compound, space group, case, functional, remark, result
YZnAl, "P63/mmc, hexagonal", biaxially strained by -3.6% in the (0001) plane, vdW-DF-cx, "doubtful: the average over energy may be far from the value at the Fermi level itself, and can even change the other way", density of electronic states g(E) within roughly 0.2 eV on either side of the Fermi level 0.599 states/eV per atom
VTiNbS6, Cm, "-2.25% uniaxial strain along [010], other dimensions held", rev-vdW-DF2, -, density of electronic states g(E) within roughly 0.2 eV on either side of the Fermi level 0.577 states/eV per atom; spin polarization around the Fermi energy 7.34 %; largest local magnetic moment (spin contribution) 0.859 μB; elastic strain energy 5.366 meV atom⁻¹; axial stress under uniaxial loading (tensile positive) -3.972 GPa
InGeBi, "Cm, monoclinic", -, OFR2, -, density of electronic states g(E) within roughly 0.2 eV on either side of the Fermi level 0.428 states/eV per atom
Ag2SnSbSe4, "P2/m, monoclinic", in the unit cell of Ag2SnSbTe4, AM05, -, density of electronic states g(E) within roughly 0.2 eV on either side of the Fermi level 0.302 states/eV per atom
ZrMoSe4, "Cm, monoclinic", -, r²SCAN+SOC, -, density of electronic states g(E) within roughly 0.2 eV on either side of the Fermi level 0.501 states/eV per atom
Li7Pt2, "P-31m, trigonal", -, LDA, -, density of electronic states g(E) within roughly 0.2 eV on either side of the Fermi level 0.476 states/eV per atom
AgCu4NiSn2, "Pm, monoclinic", -, r2SCAN, -, density of electronic states g(E) within roughly 0.2 eV on either side of the Fermi level 0.367 states/eV per atom
SrMg2Pd, Cmcm, on the lattice of SrMg2Cu, LAK, "doubtful: the k-mesh, or the interpolation on it, may be too coarse", density of electronic states g(E) within roughly 0.2 eV on either side of the Fermi level 0.621 states/eV per atom
Sc3Se2S2, "C2/m, monoclinic", -, BEEF-vdW, -, density of electronic states g(E) within roughly 0.2 eV on either side of the Fermi level 0.466 states/eV per atom
Ta2B, I4/mcm, -, r2SCAN, -, density of electronic states g(E) within roughly 0.2 eV on either side of the Fermi level 0.437 states/eV per atom
EuCu2Al, R-3m, -, optB88-vdW+U, -, density of electronic states g(E) within roughly 0.2 eV on either side of the Fermi level 0.514 states/eV per atom; average Fermi velocity 5.816 10⁵ m/s; spin polarization around the Fermi energy 2.51 %; largest local magnetic moment (spin contribution) 6.752 μB
TiV3C3, "R3m, rhombohedral", biaxially strained by +1.5% in the (0001) plane, GAM, -, density of electronic states g(E) within roughly 0.2 eV on either side of the Fermi level 0.732 states/eV per atom; elastic strain energy 4.624 meV atom⁻¹; average in-plane stress (tensile positive) 5.113 GPa
CdBi2O6, "C2/m, monoclinic", -, r2SCAN, "doubtful: the average over energy may be far from the value at the Fermi level itself, and can even change the other way", density of electronic states g(E) within roughly 0.2 eV on either side of the Fermi level 0.298 states/eV per atom
TiBiO3, "Pm-3m, cubic", -, r2SCAN, -, density of electronic states g(E) within roughly 0.2 eV on either side of the Fermi level 0.502 states/eV per atom
Au2CuSn, "Fm-3m, cubic", external pressure of 4 GPa, rev-vdW-DF2, -, density of electronic states g(E) within roughly 0.2 eV on either side of the Fermi level 0.271 states/eV per atom; average Fermi velocity 8.919 10⁵ m/s
FeGaSn, Pmmm, -, WC, not the ground state; doubtful, density of electronic states g(E) within roughly 0.2 eV on either side of the Fermi level 0.787 states/eV per atom; average Fermi velocity 3.984 10⁵ m/s